According to r2SCAN+rVV10, S/GaN(10-10) (single adatom, bare surface) has a d_TS(ad–Ga), shortest, lowest-barrier hop of 2.24 angstrom, a vertical distance above the clean surface's outermost atom at the saddle of the minimum-barrier hop of 2.04 angstrom, a q_Bader at the saddle point of the easiest hop of -0.51 e and a Hirshfeld spin moment (absolute value) of the diffusing adatom at the top of the lowest hopping barrier of 0.87 μ_B.